{"compound": "C₁₄H₂₀BClFeOSn", "space_group": "P1̄, triclinic", "method": "r2SCAN+rVV10", "mean atomic volume [Å3/atom]": 9.6}
{"compound": "Nb4 Ru1 Ta3", "space_group": "P4/mmm, tetragonal", "method": "r²SCAN", "mean atomic volume [Å3/atom]": 17.4}